First-principles data

Crystal & Case & Method & Remark & Result \\
\hline
orthorhombic Hf0.5Zr0.5O2(100) on amorphous SiO2 & O vacancy (charge +2; 4.5 Å into the orthorhombic Hf0.5Zr0.5O2 from the interface; nearest its centre are Zr at 2.2 Å, O at 2.3 Å and Hf at 2.4 Å) in a stack & PBEsol on HSE06 geometries & atoms' shifts narrowly missed their lab check; one small model of the interface; the alloy is an ordered stand-in; includes a wider rearrangement of the stack & O 1s ΔBE due to the defect (initial state, single atom, r = 2.6 Å from the defect centre) 0.41 eV; average initial-state O 1s BE shift due to the defect for the 2 atoms in the lower-valued of 2 groups 2.7 Å from its center 0.33 eV; defect-induced initial-state O 1s binding-energy shift for one atom 2.7 Å from the defect center (higher-valued of 2 site types at that distance) 0.57 eV; O 1s ΔBE due to the defect (initial state, single atom, r = 2.8 Å from the defect centre) 0.28 eV; O 1s ΔBE due to the defect (initial state, single atom, r = 3.2 Å from the defect centre) 0.39 eV; O 1s ΔBE due to the defect (initial state, single atom, r = 3.3 Å from the defect centre) 0.38 eV \\
HfO2/SiO2 on Si(001) & O vacancy (charge +2; 1.6 Å into the amorphous HfO2 from the SiO2/HfO2 interface nearest the channel's upper face; nearest its centre are O at 1.1 Å, O at 1.5 Å and Hf at 2.0 Å) in a stack & PBEsol on HSE06 geometries & atoms' shifts narrowly missed their lab check; one small model of the interface; includes a wider rearrangement of the stack; atoms move off their sites; the defect has rebonded away from its first site & initial-state ΔBE(O 1s) due to the defect (single atom, 2nd highest ΔBE of 3 site types 3.4 Å from defect center) 0.13 eV; initial-state contribution to the defect-induced O 1s binding-energy shift ΔE$_B$ of an individual atom 3.4 Å from the defect center (algebraically largest of 3 distinct shifts at that distance) 0.26 eV; defect-induced chemical shift of the hafnium 4f binding energy (initial state, one atom, lower-valued of 2 environments at 3.5 Å from the defect centre) -0.15 eV; defect-induced initial-state Hf 4f binding-energy shift for one atom 3.5 Å from the defect center (higher-valued of 2 site types at that distance) 0.27 eV \\
amorphous HfO2 on amorphous SiO2 & interstitial H (charge +1; 0.9 Å into the amorphous SiO2 from the interface; nearest its centre are H at 0.0 Å, O at 1.0 Å and O at 1.7 Å) in a stack & PBEsol on HSE06 geometries & atoms' shifts narrowly missed their lab check; one small model of the interface & O 1s ΔBE due to the defect (initial state, single atom, r = 1.0 Å from the defect centre) 2.15 eV; O 1s ΔBE due to the defect (initial state, single atom, r = 1.7 Å from the defect centre) 0.88 eV; Si 2p ΔBE due to the defect (initial state, single atom, r = 2.2 Å from the defect centre) 0.93 eV; Si 2p ΔBE due to the defect (initial state, single atom, r = 2.6 Å from the defect centre) 0.37 eV; O 1s ΔBE due to the defect (initial state, single atom, r = 2.8 Å from the defect centre) 0.27 eV; defect-induced chemical shift of the oxygen 1s binding energy (initial state, one atom, lower-valued of 2 environments at 2.9 Å from the defect centre) 0.32 eV \\
SiO2 on 4H-SiC(1-100) & interstitial H (charge 0; spin moment 1 μB; 0.1 Å into the 4H-SiC from the interface; nearest its centre are H at 0.0 Å, C at 1.1 Å and O at 2.3 Å) in a stack & PBEsol on HSE06 geometries & atoms' shifts narrowly missed their lab check; one small model of the interface & O 1s ΔBE due to the defect (initial state, single atom, r = 2.9 Å from the defect centre) 0.12 eV; Si 2p ΔBE due to the defect (initial state, single atom, r = 3.0 Å from the defect centre) 0.01 eV; O 1s ΔBE due to the defect (initial state, single atom, r = 3.1 Å from the defect centre) 0.07 eV; Si 2p ΔBE due to the defect (initial state, single atom, r = 3.2 Å from the defect centre) -0.02 eV; defect-induced chemical shift of the carbon 1s binding energy (initial state, one atom, lower-valued of 2 environments at 3.2 Å from the defect centre) -0.06 eV; defect-induced initial-state C 1s binding-energy shift for one atom 3.2 Å from the defect center (higher-valued of 2 site types at that distance) 0.11 eV \\
a-SiO$_2$/a-InGaZnO$_4$ stack (model 2) & O vacancy (charge 0; 2.9 Å into the amorphous SiO2 from the interface; nearest its centre are O at 2.6 Å, O at 2.6 Å and O at 2.7 Å) in a stack & PBEsol on HSE06 geometries & atoms' shifts narrowly missed their lab check; one small model of the interface; includes a wider rearrangement of the stack; atoms move off their sites; the carrier is trapped on other atoms nearby & defect-induced chemical shift of the oxygen 1s binding energy (initial state, one atom, lower-valued of 2 environments at 2.6 Å from the defect centre) -0.79 eV; defect-induced initial-state O 1s binding-energy shift for one atom 2.6 Å from the defect center (higher-valued of 2 site types at that distance) 0.04 eV; O 1s ΔBE due to the defect (initial state, single atom, r = 2.7 Å from the defect centre) -0.28 eV; Si 2p ΔBE due to the defect (initial state, single atom, r = 2.8 Å from the defect centre) -0.06 eV; In 3d ΔBE due to the defect (initial state, single atom, r = 2.8 Å from the defect centre) -0.64 eV; O 1s ΔBE due to the defect (initial state, single atom, r = 2.9 Å from the defect centre) -0.18 eV \\